First-principles data

* uncovered TiN(100) compared with amorphous SiO₂ having an OH density of 4.1 nm⁻², initial uptake of bis(ethylbenzene)molybdenum after the inhibitor (dimethylamino)trimethylsilane (100 Pa; a full layer wherever it stays), P_prec = 10 Pa: transition-state theory on optB88-vdW//r²SCAN+rVV10 (no better than guessing on published processes) (remark: r2SCAN+rVV10 missed its lab check on sticking probabilities; first steps on ideal surfaces, not a film's selectivity; one patch of a glass that a learned potential made; the limits are for a further step that takes 1 s or no time; the slab has a lower form; this approach missed its lab check on selectivity; uptake on SiO2 is rough; uptake on TiN(100) may be too high) lower limit of log10(uptake rate on TiN(100) / uptake rate on SiO₂) at 150 °C 33.8, lower limit of log10(uptake rate on TiN(100) / uptake rate on SiO₂) at 250 °C 27.3, log10 of the TiN(100)/SiO₂ uptake rate ratio, upper limit, at 150 °C 46.2, log10 of the TiN(100)/SiO₂ uptake rate ratio, upper limit, at 250 °C 37.1